At the PBEsol level, neutral H in an interstitial position (H(i)) in Ca5Se4Te in I4/m (supercell of 30 atoms) shows a M_tot per cell of 1 Bohr magnetons and a largest atomic spin magnetic moment of 0.359 Bohr magnetons. According to r2SCAN+rVV10, Mn substituting for Ga in hexagonal GaTe in P63/mmc (1 in 16) has a M_tot per cell of 4.04 Bohr magnetons and a largest atomic spin magnetic moment of 4.178 Bohr magnetons. At the r2SCAN+rVV10 level, neutral interstitial Ni (Ni(i)) in α-K3NiO2 (supercell of 24 atoms) shows a M_tot per cell of 4 Bohr magnetons and a largest atomic spin magnetic moment of 0.841 Bohr magnetons. At the r2SCAN level, a Cd-on-Cu substitution (Cd(Cu)) in CuF6Y in R-3 (substitution level 1/4) shows a M_tot per cell of 7 Bohr magnetons and a largest atomic spin magnetic moment of 1.269 Bohr magnetons.